First-principles data

Within r²SCAN + T-matrix and Boltzmann transport, a Fe-for-Al substitution (FeAl) in AlN (aluminum nitride) (defect conc. 1E20/cm3, q = -1, 4 unpaired e⁻, directional avg., excl. free-carrier scattering) (remark: this method missed its lab check on dopants that give free carriers; leaves out scattering by the defect's spin or reorientation) is found to have a lattice thermal conductivity κL at 300 K in the mass-only approximation for defect scattering of 229 W m⁻¹ K⁻¹.
Within LAK on r²SCAN geometries, an O atom (neighbours Ga at 1.86 Å (which has 4 O), Ga at 1.92 Å (3 O), Ga at 1.92 Å (4 O); 2.67 Å from the defect) at an O vacancy (charge +1; the missing O was bonded to 1 In and 2 Ga; nearest metals In at 1.4 Å, Ga at 1.8 Å, Ga at 3.2 Å, Ga at 3.3 Å and Ga at 3.4 Å) in amorphous In-Ga-Zn-O (In:Ga:Zn = 1:4:1) (remark: a learned potential made the glass; this form is never the stable one in HSE06) is found to have a Ns↑ − Ns↓ in the atom's PAW sphere of 0.006 electrons and a spin-up minus spin-down p occupancy of the atom's PAW sphere of 0.058 electrons.
PH3 on amorphous HfO2 with fluorine at 6.7 per nm² (non-dissociative adsorption, θ = 0.84 nm⁻²) was studied in r²SCAN+rVV10 (remark: one small patch, and a learned potential made the glass; the surface is metastable, as it has a lower form; a bond of the surface opens), where its shortest bond from adsorbate P to surface Hf equals 2.83 Å and its largest Δd(P-H) on adsorption equals -0.013 Å.
gaseous Ga(OAc)3⁻ (doublet, rearranged, anion of: tris(acetato)gallium) was studied in ωB97X-D3(BJ), where its shortest Ga–O distance equals 1.926 Å.